DFT results

- HfPdGe (P2₁/m, monoclinic): r²SCAN first-neighbor distance r(Pd–Ge) 2.50 Å, first-neighbor distance r(Hf–Ge) 2.74 Å
- C₄H₁₀Cl₂N₁₀Zn (C2/c, monoclinic): r2SCAN+rVV10 first-neighbor distance r(N–H) 1.01 Å, first-neighbor distance r(C–H) 1.08 Å, first-neighbor distance r(C–N) 1.30 Å, first-neighbor distance r(Zn–N) 2.00 Å, first-neighbor distance r(Zn–Cl) 2.27 Å
- K₅Co₂O₆ (C2/c, monoclinic): r2SCAN+U first-neighbor distance r(Co–O) 1.76 Å, first-neighbor distance r(K–O) 2.58 Å
- RbSr₂IO₆ (P2₁/c, monoclinic): r²SCAN first-neighbor distance r(I–O) 1.88 Å, first-neighbor distance r(Sr–O) 2.48 Å, first-neighbor distance r(Rb–O) 2.61 Å
- C2H12F4N2O2V (P21): r2SCAN+U+rVV10 first-neighbor distance r(H–O) 0.98 Å, first-neighbor distance r(N–H) 1.03 Å, first-neighbor distance r(H–C) 1.09 Å, first-neighbor distance r(V–O) 1.63 Å, first-neighbor distance r(H–F) 1.64 Å
- BaLa2PtTe5 (P4/mbm): r2SCAN+rVV10 first-neighbor distance r(Pt–Te) 2.59 Å, first-neighbor distance r(La–Te) 3.20 Å, first-neighbor distance r(Ba–Te) 3.81 Å
- Ba3Ag2P4 (C2/m): r2SCAN+rVV10 dNN(P–P) 2.29 Å, first-neighbor distance r(Ag–P) 2.51 Å, first-neighbor distance r(Ba–P) 3.17 Å
- Ca₃ZnGa₂ (Cmmm, orthorhombic): r²SCAN first-neighbor distance r(Ca–Ga) 3.15 Å, first-neighbor distance r(Ca–Zn) 3.16 Å
- YHf₄N₆ (Cmcm, orthorhombic): r²SCAN first-neighbor distance r(Hf–N) 2.03 Å, first-neighbor distance r(Y–N) 2.33 Å
- Sc2AgIn (Fm-3m): r²SCAN first-neighbor distance r(Sc–Ag) 3.02 Å, first-neighbor distance r(Sc–In) 3.02 Å
- EuFe₂(SeO₃)₄ (P2/m, monoclinic): r2SCAN+U first-neighbor distance r(Se–O) 1.68 Å, first-neighbor distance r(Fe–O) 1.97 Å, first-neighbor distance r(Eu–O) 2.50 Å
- GdWO₄I (C2/m, monoclinic): r²SCAN first-neighbor distance r(W–O) 1.77 Å, first-neighbor distance r(Gd–O) 2.32 Å, first-neighbor distance r(Gd–I) 3.13 Å